Simulation summary

ordered Ge$_{0.5}$Si$_{2.5}$C (Amm2); r²SCAN; average volume per atom: 15 Å³ per atom
Mg3ZnS3Te (Pm); HSE; average volume per atom: 24 Å³ per atom
LaCo$_{3}$Pd$_{2}$ (Cmmm); MACE-MPA-0 (machine-learned potential); average volume per atom: 17 Å³ per atom
K$_{2}$SrSnTe$_{4}$ (I$\bar{4}$2m); LDA; average volume per atom: 33 Å³ per atom
GePb$_{2}$C$_{2}$Sn (I$\bar{4}$m2); r²SCAN; average volume per atom: 22 Å³ per atom
TiMoNiAu (P4mm); LDA; average volume per atom: 14 Å³ per atom
TiTa3 (P4/nmm); GGA-PBEsol; average volume per atom: 17 Å³ per atom
BaMn$_{2}$BiAs (I4mm); r²SCAN (remark: not the ground state; doubtful: it relaxed to a cell whose proportions differ from the given one's by over 8%); average volume per atom: 27 Å³ per atom
β-Al$_{2}$TiO$_{5}$, uniaxially strained by +2.4% along [010]; GGA-PBEsol; average volume per atom: 10 Å³ per atom
TaNb$_{2}$C$_{2}$ (Immm); LDA; average volume per atom: 13 Å³ per atom
MoP2 (C2/m); GGA-PBEsol; average volume per atom: 14 Å³ per atom
RuCu$_{4}$Al$_{5}$ (P4/m); OFR2; average volume per atom: 13 Å³ per atom